First-principles data

We ran DFT (PBEsol) on a vanadium dopant on a Ta site (site 3 of 3) in Ta5Mo4 (space group P-3m1, No. 164) (on 1 of 20 sublattice sites) and found that its density of states within about 0.4 eV of the Fermi level is 0.795 states/eV per atom.
When Rb5K3Th2Se8 (space group P1) is calculated with SevenNet-0 (machine-learned potential), the energy of mixing from K4ThSe4 and Rb4ThSe4 in the C2/m structure is 2.436 meV/atom.